Simulation summary

Calculations on atomic boron incorporated interstitially just below the Si-terminated (011) facet of PtSi (with b < a < c, B loading of 1.3 atoms/nm², energetically preferred site 2.37 to 4.73 Å deep) with r2SCAN+rVV10 on rescaled rev-vdW-DF2 geometries (remark: the same calculation in rev-vdW-DF2 missed its lab check on pure metals; a host atom moved far off its site; reference state: metastable, as a structure with a displaced host atom lies lower) yield a ΔE relative to on-surface B of 1.00 eV.
Calculations on a threefold-coordinated Ge with two Si and one Ge neighbours and an unpaired dangling bond, near SiO2 on relaxed Si0.5Ge0.5(001) (1.4 Å into the Si0.5Ge0.5 from interface 1, total charge 0, reaction: Ge-H + H2O → Ge-OH + H2) with HSE06 (remark: one path at one site in one model; not checked against measurements) yield a forward activation energy of 1.66 eV, a reverse barrier of 1.16 eV and an EFS − EIS of 0.50 eV.
Calculations on H3O⁺-assisted cleavage of the Si–O bond by H3PO4 in water for the SiF3-OSi(OH)3 cluster model of SiO2 (associative reaction path, 1 M etchant as a preformed complex, 3 added explicit waters) with r2SCAN-D4/SMD//B3LYP-D4 (remark: this method missed its lab check; in ωB97M-V/SMD it lies below a neighboring minimum, so is no barrier from that side) yield a Gibbs free energy difference ΔG at 25 °C of transition state 1 (Si-O formation accompanied by H transfer) with respect to the sum of the isolated reactants of 27.0 kJ/mol.
With rev-vdW-DF2, we obtain for the band of the bend of CH bonded to two C and Ru (the 5th highest in wavenumber of 6 such; 2 modes per cell) at the reacting site after the step RuCp2 → Ru(C5H5)* + C5H5* on Ir(111), with a quarter layer of O in fcc hollows (2×2) (in-plane cell area of 1.0 nm²) (remark: not checked against measurements; the product may have lower forms) an infrared intensity I⊥ (per cell, field perpendicular to the surface plane) of 0.7 km/mol.
Calculations on the 12 O atoms (those within 4 Å of the defect) at an O vacancy holding one H (charge +1; as H on metal; the missing O was bonded to 3 Ga; nearest metals Ga at 1.8 Å, Ga at 2.3 Å, Ga at 3.1 Å, Zn at 3.1 Å and Ga at 3.5 Å) in non-crystalline Ga-Zn oxide of metal composition Ga:Zn = 5:1 with r²SCAN (remark: not checked against measurements; a learned potential made the glass; without the cell's charged background, about 0.2 eV higher per unit of positive charge) yield a mean initial-state chemical shift in O 1s binding energy with respect to the same sites in the defect-free host of 0.15 eV.
With rev-vdW-DF2, we obtain for NH2 on Rh(211) with 9.4 preadsorbed NH per nm² (in-plane cell area 1.07 nm²) (remark: this method missed its lab check on clean surfaces) an energy of formation from NH3(g) and H2(g) of -0.11 eV and a weakening of adsorption relative to the clean surface (positive if weaker) of 0.88 eV.
With HSE06, we obtain for a manganese atom occupying a zirconium lattice site in monoclinic O2Zr (total magnetic moment 1 μB for q = +2 and 2 μB for q = +1) (remark: the spin is unsure; may be a broken-symmetry spin state; the host itself traps this carrier about as well) a trap level Et − Ev (2+/1+) of 0.42 eV and a trap depth Ec − Et (2+/1+) of 4.87 eV.
Calculations on the band of the twist of CH2 bonded to C and N (mixed with the wag of CH2 bonded to C and N; 3 modes per cell) at the reacting site after the step N-H* + Hf(NEtMe)4 → N-Hf(NEtMe)3* + HNEtMe on (NH2 + H)/Si(100)-(2×1) with one pair on every dimer and all pairs oriented alike along the row (in-plane cell area of 1.2 nm²) with r2SCAN+rVV10 (remark: the product may have lower forms) yield a contribution of the assigned motion to the band of 59 %.